First-principles data

wurtzite MgTe (space group P6₃mc), strained +3% in shear between [112̄0] and [0001] by M06-HF -> calculated band gap 7.45 eV [expt.: unstrained MgTe (β, wurtzite, P63mc): band gap 3.49 eV (direct)]
AgLa2Y (space group P4/mmm) by DFT-HSE06 -> calculated band gap 0.00 eV
Ni2B (space group P63/mmc) by DFT-HSE06 -> calculated band gap 0.00 eV [expt.: Ni2B (I4/mcm): band gap 0 eV (metallic, no gap)]
AuCd-type PtMo, -1% strain applied along the [001] axis by OFR2 -> calculated band gap 0.00 eV